Calculated properties

formula, symmetry, case, theory, remark, VBM depth below vacuum [eV]
calcium mercury bromide (CaHgBr2), No. 166, "(11-20) facet, 6.2 Å film", rev-vdW-DF2, -, 5.42
CaTaNO2, No. 140, "(100) facet, 10.9 Å film", HSEsol, -, 5.78
rubidium strontium tin selenide (Rb2SrSn2Se4), No. 12, "(010) facet, 4.2 Å film", HSE06, -, 4.81
Al6AsSb5, No. 5, "(100) facet, 19.3 Å film", r2SCAN, -, 5.14
In4Te3S, -, atomically thin sheet, HSE06, doubtful, 6.09
magnesium carbide (MgC2), -, "thin film exposing the (110) face, about 14 Å thick", WC, -, 6.39
barium oxide (BaO3), No. 41, "(010) facet, 7.1 Å film", HSEsol+SOC, -, 5.28
Ag2Cu2TeO6, -, "thin film exposing the (010) face, about 9 Å thick (on the ordered crystal's own axes), with Cr for the outermost Cu", HSE06, -, 4.12
cesium platinum oxide (Cs4PtO4), No. 12, "(010) facet, 6.6 Å film", r2SCAN, -, 1.56
Rb2AgBiCl6, I4/m, "(100) surface, 11.0 Å film", SG4, -, 5.67
InSbO3, No. 148, "atomically thin sheet, 1 layer", HSEsol, -, 6.28
Cd4ZnS3Se2, No. 8, "(010) facet, 4.1 Å film", HSE03, -, 6.39
Sb2Te5, -, "Sb_Te^{×} (4-fold site) in a sheet, 35-atom cell", r2SCAN, -, 5.09
mercury gallium selenide (HgGa2Se2), No. 12, "(010) facet, 9.3 Å film", r2SCAN, -, 5.19
GeO2, No. 12, "(001) facet, 6.0 Å film", HSE06, -, 9.61
vanadium aluminum oxide (VAlO3), No. 11, "(100) facet, 19.6 Å film", HSE06, not the ground state, 6.18
silver copper aluminum sulfide (AgCuAl2S4), No. 121, "(100) facet, 8.0 Å film", HSE06, -, 6.64
Zr2N2O, No. 139, "(100) facet, 12.0 Å film", PBEsol, -, 4.77
ScTaCo2Bi2 intermetallic, No. 31, "(100) facet, 8.6 Å film", SG4, -, 4.02
GdNbO4, P2/c, "(001) surface, 10.6 Å film", HSE06, -, 8.15
SrTl2O2, R-3m, "sheet, 2 layers", HISS, -, 5.76
indium gallium aluminum oxide (InGa2AlO6), No. 15, "(001) facet, 5.2 Å film", r2SCAN, -, 7.25
yttrium copper sulfide (YCuS2), No. 62, "(100) facet, 6.6 Å film", HSE06, -, 6.12
Pb2SnS2Te, P-3m1, "(11-20) surface, 8.5 Å film", LDA, -, 4.73